Simulation summary

- intermetallic Cu$_3$Al in I4/mmm, spin-orbit: if heavy: r2SCAN meta-GGA ρ(300 K) for 8 nm × 8 nm wire (r2SCAN, SOC-corrected where applicable) 13.8 μΩ·cm
- Sc$_6$C$_2$O$_2$N in C2/m, spin-orbit: if heavy: r2SCAN meta-GGA ρ(300 K) for 8 nm × 8 nm wire (r2SCAN, SOC-corrected where applicable) 33.1 μΩ·cm
- intermetallic ScZr$_3$Ru$_4$ in Im$\bar{3}$m, spin-orbit: if heavy: r2SCAN meta-GGA ρ(300 K) for 8 nm × 8 nm wire (r2SCAN, SOC-corrected where applicable) 23.3 μΩ·cm
- Ti9Ge4Si3 in I-42m, spin-orbit: if heavy: r2SCAN meta-GGA ρ(300 K) for 8 nm × 8 nm wire (r2SCAN, SOC-corrected where applicable) 42.5 μΩ·cm
- nickel boride Ni$_2$B in I4/mcm, spin-orbit: if heavy: r2SCAN meta-GGA ρ(300 K) for 8 nm × 8 nm wire (r2SCAN, SOC-corrected where applicable) 12.0 μΩ·cm
- lithium zirconium germanide LiZr$_2$Ge$_2$ in P4/mbm, spin-orbit: if heavy: r2SCAN meta-GGA ρ(300 K) for 8 nm × 8 nm wire (r2SCAN, SOC-corrected where applicable) 55.7 μΩ·cm
- Nb4As3Se in P-6m2, spin-orbit: if heavy: r2SCAN meta-GGA ρ(300 K) for 8 nm × 8 nm wire (r2SCAN, SOC-corrected where applicable) 26.3 μΩ·cm
- Li$_2$BC in R3m, spin-orbit: if heavy: r2SCAN meta-GGA ρ(300 K) for 8 nm × 8 nm wire (r2SCAN, SOC-corrected where applicable) 15.9 μΩ·cm
- titanium molybdenum carbide TiMo$_2$C$_3$ in P6$_3$/mmc, spin-orbit: if heavy: r2SCAN meta-GGA ρ(300 K) for 8 nm × 8 nm wire (r2SCAN, SOC-corrected where applicable) 48.5 μΩ·cm
- intermetallic Ca$_2$Cu$_9$Zn$_8$ in R$\bar{3}$m, spin-orbit: if heavy: r2SCAN meta-GGA ρ(300 K) for 8 nm × 8 nm wire (r2SCAN, SOC-corrected where applicable) 30.9 μΩ·cm
- Sc$_2$SiBSe in R3m, spin-orbit: if heavy: r2SCAN meta-GGA ρ(300 K) for 8 nm × 8 nm wire (r2SCAN, SOC-corrected where applicable) 24.4 μΩ·cm
- Sc3B4S in P-6m2, spin-orbit: if heavy: r2SCAN meta-GGA ρ(300 K) for 8 nm × 8 nm wire (r2SCAN, SOC-corrected where applicable) 22.5 μΩ·cm
- intermetallic Sc$_2$NiCu in Fm$\bar{3}$m, spin-orbit: if heavy: r2SCAN meta-GGA ρ(300 K) for 8 nm × 8 nm wire (r2SCAN, SOC-corrected where applicable) 23.7 μΩ·cm
- Be$_8$BC$_3$ in Pm$\bar{3}$m, spin-orbit: if heavy: r2SCAN meta-GGA ρ(300 K) for 8 nm × 8 nm wire (r2SCAN, SOC-corrected where applicable) 25.0 μΩ·cm
- titanium niobium aluminum boride TiNbAlB$_6$ in P$\bar{6}$m2, spin-orbit: if heavy: r2SCAN meta-GGA ρ(300 K) for 8 nm × 8 nm wire (r2SCAN, SOC-corrected where applicable) 26.4 μΩ·cm
- Sc$_2$TiB$_4$O in R$\bar{3}$m, spin-orbit: if heavy: r2SCAN meta-GGA ρ(300 K) for 8 nm × 8 nm wire (r2SCAN, SOC-corrected where applicable) 36.2 μΩ·cm
- Ca2N in R-3m: r2SCAN meta-GGA ρ(300 K) for 8 nm × 8 nm wire (r2SCAN, SOC-corrected where applicable) 26.2 μΩ·cm, electron transport relaxation time τ$_{tr}$ at 300 K (Drude model, r2SCAN, incl. any SOC correction) 62.6 fs, r2SCAN Ziman electron-phonon resistivity at 77 K, SOC-corrected where applicable 0.88 μΩ·cm, r2SCAN plasma energy including any spin-orbit correction 2.82 eV, r2SCAN phonon-limited temperature coefficient of resistivity α at 300 K with any correction for spin-orbit coupling 0.410 % per K, r2SCAN electrical resistivity anisotropy ratio (max/min, including any SOC correction) 21.25
- Mn5Si3-type Y$_5$Si$_3$: r2SCAN meta-GGA ρ(300 K) for 8 nm × 8 nm wire (r2SCAN, SOC-corrected where applicable) 171.0 μΩ·cm, electron transport relaxation time τ$_{tr}$ at 300 K (Drude model, r2SCAN, incl. any SOC correction) 12.9 fs, r2SCAN Ziman electron-phonon resistivity at 77 K, SOC-corrected where applicable 22.72 μΩ·cm, r2SCAN plasma energy including any spin-orbit correction 1.70 eV, r2SCAN phonon-limited temperature coefficient of resistivity α at 300 K with any correction for spin-orbit coupling 0.360 % per K, r2SCAN electrical resistivity anisotropy ratio (max/min, including any SOC correction) 1.09
- copper germanide Cu$_3$Ge in P6$_3$cm: r2SCAN meta-GGA ρ(300 K) for 8 nm × 8 nm wire (r2SCAN, SOC-corrected where applicable) 27.8 μΩ·cm, electron transport relaxation time τ$_{tr}$ at 300 K (Drude model, r2SCAN, incl. any SOC correction) 9.5 fs, r2SCAN Ziman electron-phonon resistivity at 77 K, SOC-corrected where applicable 3.62 μΩ·cm, r2SCAN plasma energy including any spin-orbit correction 5.45 eV, r2SCAN phonon-limited temperature coefficient of resistivity α at 300 K with any correction for spin-orbit coupling 0.346 % per K, r2SCAN electrical resistivity anisotropy ratio (max/min, including any SOC correction) 1.07
- Zr$_2$SiSe in P6$_3$/mmc, spin-orbit: if heavy: r2SCAN meta-GGA ρ(300 K) for 8 nm × 8 nm wire (r2SCAN, SOC-corrected where applicable) 52.4 μΩ·cm
- L12 ScAl3 in Pm-3m, spin-orbit: if heavy: r2SCAN meta-GGA ρ(300 K) for 8 nm × 8 nm wire (r2SCAN, SOC-corrected where applicable) 26.3 μΩ·cm
- NaSr$_2$C$_6$S$_2$ in R3m, spin-orbit: if heavy: r2SCAN meta-GGA ρ(300 K) for 8 nm × 8 nm wire (r2SCAN, SOC-corrected where applicable) 19.9 μΩ·cm
- Ca$_3$YMg$_2$C$_6$P$_4$ in P3m1, spin-orbit: if heavy: r2SCAN meta-GGA ρ(300 K) for 8 nm × 8 nm wire (r2SCAN, SOC-corrected where applicable) 28.1 μΩ·cm, phonon-limited mass resistivity at 300 K 42.9 μΩ cm g/cm³
- scandium zirconium nitride Sc$_3$ZrN$_4$ in Pm$\bar{3}$m, spin-orbit: if heavy: r2SCAN meta-GGA ρ(300 K) for 8 nm × 8 nm wire (r2SCAN, SOC-corrected where applicable) 25.7 μΩ·cm
- intermetallic Sc$_2$CoGa$_2$Al$_{10}$ in P4/mmm, spin-orbit: if heavy: r2SCAN meta-GGA ρ(300 K) for 8 nm × 8 nm wire (r2SCAN, SOC-corrected where applicable) 20.5 μΩ·cm
- Zr2B2C in P63/mmc, spin-orbit: if heavy: r2SCAN meta-GGA ρ(300 K) for 8 nm × 8 nm wire (r2SCAN, SOC-corrected where applicable) 24.9 μΩ·cm
- KZn₁₃ in Fm3̄c, spin-orbit: if heavy: r2SCAN meta-GGA ρ(300 K) for 8 nm × 8 nm wire (r2SCAN, SOC-corrected where applicable) 52.5 μΩ·cm
- ScZrN2 in P4/mmm, spin-orbit: if heavy: r2SCAN meta-GGA ρ(300 K) for 8 nm × 8 nm wire (r2SCAN, SOC-corrected where applicable) 26.9 μΩ·cm
- Ni2AlSi3 in I-42d: r2SCAN meta-GGA ρ(300 K) for 8 nm × 8 nm wire (r2SCAN, SOC-corrected where applicable) 18.9 μΩ·cm, electron transport relaxation time τ$_{tr}$ at 300 K (Drude model, r2SCAN, incl. any SOC correction) 23.6 fs, r2SCAN Ziman electron-phonon resistivity at 77 K, SOC-corrected where applicable 0.44 μΩ·cm, r2SCAN plasma energy including any spin-orbit correction 6.12 eV, r2SCAN phonon-limited temperature coefficient of resistivity α at 300 K with any correction for spin-orbit coupling 0.423 % per K, r2SCAN electrical resistivity anisotropy ratio (max/min, including any SOC correction) 1.04
- Ni3In2Se2 in R-3m, spin-orbit: if heavy: r2SCAN meta-GGA ρ(300 K) for 8 nm × 8 nm wire (r2SCAN, SOC-corrected where applicable) 50.2 μΩ·cm
- V9CON7 in P-6m2, spin-orbit: if heavy: r2SCAN meta-GGA ρ(300 K) for 8 nm × 8 nm wire (r2SCAN, SOC-corrected where applicable) 92.1 μΩ·cm
- LiTi6C5O2 in R3m: r2SCAN meta-GGA ρ(300 K) for 8 nm × 8 nm wire (r2SCAN, SOC-corrected where applicable) 40.8 μΩ·cm, electron transport relaxation time τ$_{tr}$ at 300 K (Drude model, r2SCAN, incl. any SOC correction) 17.5 fs, r2SCAN Ziman electron-phonon resistivity at 77 K, SOC-corrected where applicable 1.57 μΩ·cm, r2SCAN plasma energy including any spin-orbit correction 2.78 eV, relative temperature coefficient of the electron-phonon resistivity, d(ln ρ)/dT, at 300 K 0.516 % per K, r2SCAN electrical resistivity anisotropy ratio (max/min, including any SOC correction) 628.01